Computed values

According to RPBE, the hcp Ru(0001) / hcp Ru(0001) interface with 7 Si atoms per nm² inserted (from bottom to top, no twist between close-packed directions) (remark: the same calculation in r2SCAN missed its lab check; an idealized interface; a lower structure may exist) has a work of separation (at the weakest cut) of 3.90 J/m².
At the RPBE level, the Σ61 (954)[-111] symmetric tilt grain boundary in fcc Cu (remark: not checked against measurements; a lower structure may exist) shows a work of separation of 1.92 J/m².